{"compound": "alpha-aluminum oxide", "space_group": "R-3c", "system": "carbon–hydrogen defect pair (C_Al–H_i), charge +1, spin 1/2, about C1 symmetry, nucleus: Al with 6 O at 1.82 to 2.22 Å, 3.23 Å from the atom with the most spin", "method": "r²SCAN on HSE06 geometries", "remark": "this charge is never the stable one; the isotropic part lacks core polarization", "²⁷Al isotropic hyperfine coupling constant [MHz]": 13.4, "axial hyperfine coupling constant b of ²⁷Al with A∥ = a + 2b [MHz]": 1.29}